DFT results

When SrPd2P2 (space group I4/mmm) is calculated with LDA, the electronic density of states near the Fermi level (within about 0.2 eV) is 0.380 states/eV per atom. When the (10-10) surface of Zr2InC MAX phase (space group P63/mmc) (14.4 Å film) is calculated with r2SCAN, the electronic density of states near the Fermi level (within about 0.2 eV) is 0.481 states/eV per atom. We ran PBE on fluorite-type cobalt disilicide (space group Fm3̄m, #225) and found that its electronic density of states near the Fermi level (within about 0.2 eV) is 0.344 states/eV per atom and its mean Fermi speed is 7.417 10⁵ m/s. We ran PBE on a (100)-oriented slab of LaMnAs (roughly 8 angstroms thick, using the ordered phase's crystallographic axes) and found that its electronic density of states near the Fermi level (within about 0.2 eV) is 0.848 states/eV per atom, its spin polarization near E_F is -23.64 % and its largest local spin magnetic moment μ_spin is 2.109 μ_B. We ran r2SCAN on Sc₂Ni₂Sn (space group P4/mbm, #127) and found that its electronic density of states near the Fermi level (within about 0.2 eV) is 0.629 states/eV per atom. We ran PBE on a (010)-oriented slab of SnGeO₄ (around 7 Å in thickness, indices relative to the ordered structure's axes, outermost O exchanged for S) and found that its electronic density of states near the Fermi level (within about 0.2 eV) is 0.060 states/eV per atom. When a (001)-oriented slab of Ni₃In₂Sb₂ (around 10 Å in thickness, indices relative to the ordered structure's axes, outermost Ni exchanged for Cu) is calculated with PBE (remark: doubtful: the average over energy may be far from the value at the Fermi level itself, and can even change the other way), the electronic density of states near the Fermi level (within about 0.2 eV) is 0.524 states/eV per atom. When L12-ordered Au₃Cu is calculated with PBE, the electronic density of states near the Fermi level (within about 0.2 eV) is 0.307 states/eV per atom. We ran vdW-DF2 on W₃Mo₂ (space group Fmmm, #69) and found that its electronic density of states near the Fermi level (within about 0.2 eV) is 0.554 states/eV per atom. When gold monoselenide (space group C2/m, #12) is calculated with revPBE, the electronic density of states near the Fermi level (within about 0.2 eV) is 0.216 states/eV per atom and the mean Fermi speed is 5.764 10⁵ m/s. We ran LDA on the (110) surface of HfTi2N2O (space group I4mm) (6.5 Å film) and found that its electronic density of states near the Fermi level (within about 0.2 eV) is 0.524 states/eV per atom. When the (110) surface of TiRu2Al (space group P4/mmm) (8.5 Å film) is calculated with r2SCAN, the electronic density of states near the Fermi level (within about 0.2 eV) is 0.580 states/eV per atom.